Al on Ru's site in amorphous Ru80P20, mean over sites | PBEsol on r2SCAN geometries (remark: not checked against measurements; a learned potential made the glass; sites were chosen for an easy hop of the host's atom) | binding energy to a neighbouring Ru vacancy (positive if they attract): 0.19 eV | barrier to hop into a neighbouring Ru vacancy: 0.38 eV
a-SiO$_2$ with an OH site density of 4.1 sites/nm², reaction O-H* + HfCp2Cl2 → O-Hf(C5H5)Cl2* + CpH (HfCp2Cl2 = dichlorobis(cyclopentadienyl)hafnium) at a full inhibitor layer of bis(dimethylamino)dimethylsilane (bound by SiMe2(NMe2)2 + H* → SiC4H12N* + C2H7N; 2.1 per nm²), cell footprint 1.45 nm² | r2SCAN+rVV10 (remark: not checked against measurements; one patch of a glass that a learned potential made; the slab has a lower form) | transition-state energy (relative to the separated reactants): 1.51 eV | activation barrier (from the adsorbed state): 2.37 eV | shift of the transition-state energy by the inhibitor (inhibited less uninhibited surface, each at its best site): 1.44 eV | reaction energy (from the separated reactants to the adsorbed products): 0.97 eV | reaction energy (from the separated reactants to the separated products): 0.44 eV